Calculated properties

loss of H from the side group of cyclo[C(C(CH)(CH3))CHCHC(CH2)CHCH]* to the surface, giving cyclo[C(C(C)(CH3))CHCHC(CH2)CHCH]* + H*, on Ru(0001) was studied in optB88-vdW//rev-vdW-DF2 (remark: not checked against measurements), where its ΔEr (each adsorbed species calculated separately) equals -0.35 eV.
Within rev-vdW-DF2, SiHN(CH3)2* dissociation to SiN(CH3)2* + H* at the (321) surface of molybdenum (remark: not checked against measurements) is found to have a ΔEr (each adsorbed species calculated separately) of -0.60 eV.